DFT results

| Formula | Space group | System | Theory | Remark | Result |
|---|---|---|---|---|---|
| a-SiO2 with a surface OH coverage of 4.1 per nm² | - | reaction O-H* + TiCl4 → O-TiCl3* + HCl at a full inhibitor layer of bis(dimethylamino)dimethylsilane (bound by SiMe2(NMe2)2 + H* → SiC4H12N* + C2H7N; 2.1 per nm²), less one molecule per cell,, supercell area of 1.45 nm² | r2SCAN+rVV10 | an unconfirmed saddle; one patch of a glass that a learned potential made; the reference layer relaxed to a lower form; the slab has a lower form | length of the reacting H–Cl bond in the transition-state structure 1.59 Å; length of the reacting Ti–O bond in the transition-state structure 1.98 Å; length of the reacting O–H bond in the transition-state structure 1.16 Å; length of the reacting Ti–Cl bond in the transition-state structure 3.41 Å |
| an isolated pair of neutral Ar and Hf atoms | - | lowest electronic state found, relative to the separate atoms | scalar-relativistic LDA | not checked against measurements; lacks spin-orbit coupling, which matters here | pair potential V(r) at r = 1 Å 137.0 eV; pair potential V(r) at r = 1.1 Å 90.49 eV; pair potential V(r) at r = 1.2 Å 59.97 eV; pair potential V(r) at r = 1.3 Å 40.35 eV; pair potential V(r) at r = 1.4 Å 27.34 eV; pair potential V(r) at r = 1.5 Å 18.53 eV |
| reactant adduct in the vapor-phase protolysis step AlH(CH3)2 + N2H4 → AlH(NH2NH)(CH3) + CH4 | - | singlet state | PW6B95-D3(BJ)//ωB97X-D3(BJ) | not checked against measurements | ΔH_298 with respect to the isolated reactants -107.7 kJ mol⁻¹ |
| β-Si3N4 | - | B_Si-V_N, lowest-energy configuration for each charge state | r²SCAN | not checked against measurements | relaxation volume of the defect with charge +2, electron chemical potential at the VBM -0.1 Å3; relaxation volume at charge +2, Fermi level at the bottom of the conduction band 4.5 Å3; sensitivity of the defect formation energy to biaxial tensile strain in the (001) plane, charge state +2, electron chemical potential at the VBM -190 meV/%; dE_f/dε for uniaxial stress ∥ [100] (ε > 0 in tension, q = +2, E_F = E_VBM, min. over orientations) -90 meV/%; formation energy change per unit tensile strain under [100] uniaxial stress, highest value over orientations, q = +2, E_F at the valence band maximum -4 meV/% |
| cubic Cu | Fm-3m | S bound to a monovacancy, S neighboring 12 Cu, incl. vacancy formation, μ_S from S2(g) | PBEsol on rescaled r2SCAN geometries | not checked against measurements | dissolution energy neglecting zero-point vibrations -0.20 eV; solution energy including r2SCAN zero-point energy -0.21 eV |
| C interstitial solute at the 22° (10 -9 -1 7)/(5 -11 6 7) asymmetric GB in hcp-Ru | - | position 53 in the MLIP stability order of 101 sites (most stable = 1), coverage of 0.84 solute atoms per nm² | RPBE | not checked against measurements | solute energy relative to that at its most favourable site in bulk Ru (negative values indicate a segregation tendency) -0.68 eV |
| Al(CH3)2Cl adsorbed on Mo(110) | - | - | r2SCAN+rVV10//rev-vdW-DF2 | the same calculation in rev-vdW-DF2 missed its lab check on binding energies; some starts fell apart, so it may be short-lived | harmonic ΔG_ads at 200 °C, 10 Pa -0.92 eV; harmonic ΔG_ads at 300 °C, 10 Pa -0.64 eV; harmonic ΔG_ads at 400 °C, 10 Pa -0.35 eV |
| P4mm BaTiO3(001) ferroelectric capacitor with RuO2-terminated SrRuO3(001) top and bottom electrodes in short circuit | - | t_FE = 13 cation layers, BaO-terminated, cubic perovskite SrRuO3 strained to the FE lattice, sharp interfaces, single domain | TASK on r2SCAN+rVV10 geometries | not checked against measurements; sensitive to spin | out-of-plane electric field in the film (negative when opposite to the polarization) -2.5 MV/cm |
| bare W(110) surface relative to amorphous SiO2 with 4.1 OH nm⁻² | - | initial uptake of (cyclopentadienyl)tris(dimethylamido)hafnium after the inhibitor 1,2,4-triazole (100 Pa; a full layer wherever it stays), p_precursor = 10 Pa | transition-state theory on rev-vdW-DF2//r2SCAN+rVV10 (no better than guessing on published processes) | this method missed its lab check on sticking probabilities; first steps on ideal surfaces, not a film's selectivity; one patch of a glass that a learned potential made; the slab has a lower form; this approach missed its lab check on selectivity; uptake on W(110) is rough | log10 of the relative uptake rate on W(110) versus SiO2 at 150 °C -7.5; log10 of the relative uptake rate on W(110) versus SiO2 at 250 °C -8.2; log10 of the relative uptake rate on W(110) versus SiO2 at 350 °C -8.6 |
| an extra Cu atom in amorphous HfSiO4 | - | charge -1, Fermi level at mid-gap, mean over cells' lowest sites | r2SCAN+rVV10 on r2SCAN geometries | not checked against measurements; a learned potential made the glass | E_sol vs. bulk Cu 3.04 eV; solution energy (atomic Cu reference) -1.10 eV |
| HF-induced Si-Si cleavage of the SiGe model cluster SiH2(OH)-Si(GeH3)3 in water | - | extra explicit waters: 3, etchant: 1 M, mechanism: associative | r2SCAN-D4/SMD//B3LYP-D4 | this method missed its lab check | reactant-complex free energy at 25 °C, referenced to the free reactants 17.6 kJ mol⁻¹; ΔG_TS1 vs. isolated reactants (Si–F bond making plus 2 H transfers, T = 25 °C) 51.3 kJ mol⁻¹; ΔG of the first intermediate (adduct) vs. separated reactants at 25 °C 44.4 kJ mol⁻¹; G(TS2) − G(separated reactants) for the Si–Si bond-breaking step at 25 °C 65.2 kJ mol⁻¹; G_rel of intermediate 2 after bond scission and attachment of a new group to the center (25 °C, reference: separated reactants) 49.7 kJ mol⁻¹; ΔG(TS3, 2 H transfers) vs. separated reactants at 25 °C 41.4 kJ mol⁻¹ |
| isolated system of one neutral vanadium atom and one neutral iodine atom | - | lowest state found, referenced to the free atoms | scalar-relativistic ωB97M-V | not checked against measurements | pair potential V(r) at r = 0.7 Å 639.2 eV; pair potential V(r) at r = 0.8 Å 403.4 eV; pair potential V(r) at r = 0.9 Å 266.0 eV; pair potential V(r) at r = 1 Å 177.4 eV; pair potential V(r) at r = 1.1 Å 117.5 eV; pair potential V(r) at r = 1.2 Å 77.57 eV |
| Hf0.5Zr0.5O2:Mg (Pca2₁, 3.12% cation-site substitution, 1.56% of O sites vacant for charge balance) | - | (111) film, +3% biaxial strain, one Zr16Hf15MgO63 SQS | r2SCAN+rVV10 | not checked against measurements | mean static dielectric constant at fixed strain 28.1; static relative permittivity ε_r along the film normal at constant strain 26.4; orientationally averaged ε_∞ 4.81; static dielectric tensor component ε_11 at fixed strain, with 1 along the long axis a 21.5; ε_22(0), electronic plus ionic, at fixed strain 30.6; static relative permittivity ε_r along the polar c-axis at constant strain 32.2 |
| orthorhombic Cu4Hf3Si4 | Immm | relaxed using the r2SCAN functional, a the shortest axis and c the longest | PBEsol + Boltzmann transport with a constant mean free path | not checked against measurements | transverse Lorentz-force magnetoresistance Δρ/ρ (mean over three axes, B × MFP = 100 T nm) 1.7 %; transverse Lorentz-force magnetoresistance Δρ/ρ (mean over three axes, B × MFP = 1000 T nm) 47 %; longitudinal orbital magnetoresistance Δρ/ρ at Bℓ = 100 T nm, averaged over three axes 0.92 %; longitudinal orbital magnetoresistance Δρ/ρ at Bℓ = 1000 T nm, averaged over three axes 19 % |
| amorphous In-Zn oxide (In:Zn = 1:3) | - | Zn atom (bonded to 4 O at 1.91 to 2.06 Å), defect-free, quenched sample 3 | r2SCAN with semicore states | such values missed their lab check; a learned potential made the glass | ⁶⁷Zn quadrupole coupling constant (C_Q) 19.0 MHz |
| amorphous form of InGaZnO4 | - | In atom (bonded to 6 O; 3.37 Å from the defect) at an O vacancy holding two H (charge +2; as one H on metal and a hydroxyl; the missing O was bonded to 3 In and 1 Zn; nearest metals In at 1.8 Å, Zn at 2.0 Å, In at 2.4 Å, In at 2.6 Å and Ga at 3.5 Å) | HSE06 on r2SCAN geometries | such values missed their lab check, which had only other elements; a learned potential made the glass; includes a lasting rearrangement of the glass | ¹¹⁵In NQCC (C_Q) -251 MHz |